[ωB97X-D3(BJ)] gaseous Al(CH3CH2O)Cl2: electric dipole magnitude = 1.98 D
[rev-vdW-DF2] gaseous Ho(O2CtBu)3, from the crystal with space group P63/m, an ordered model of a disordered crystal: magnitude of the molecular dipole = 0.32 D, lowest harmonic vibrational frequency = 6 1/cm